DFT results

* rhombohedral Ta₃Ti₂V₂C₇ (space group R3̄m), -0.75% biaxial strain parallel to (112̄0): PBEsol computed band gap 0.00 eV
* orthorhombic Cs₂LiVS₄ (space group Fddd): PBE (remark: doubtful: it includes the strain energy of another functional's geometry) heat of formation -1.24 eV/atom
* CrCl3 (space group P3212): PBE0 maximum site-projected spin moment 2.786 μ_B [measured: ordered moment 2.82 μB (for Cr, 4.2 K)]
* hexagonal Ni₂Cu₃Ag₃ (space group P6̄m2): PET-OMat-S (machine-learned potential) heat of formation 0.27 eV/atom
* RuCo2NiSi8 (space group Cm): PBE heat of formation -0.40 eV/atom
* tetragonal Li₂GaAlTe₄ (space group I4̄): PBE direction-averaged hole mass mh (harmonic mean) 0.384 m₀
* cubic Sr₂TiSnO₆ (space group Fm3̄m): HSE06 computed band gap 4.80 eV
* rhombohedral Lu₄IrAuAg₂ (space group R3̄m), under uniaxial strain of -3.6% in the [0001] direction: PBEsol a 4.914 angstrom, c-axis length 22.90 angstrom, mass density 13.57 g/cm³, average nearest-neighbor distance 2.822 angstrom, d_min(Ag–first shell) 2.843 angstrom, distance from Ag to its farthest first-shell neighbor 3.449 angstrom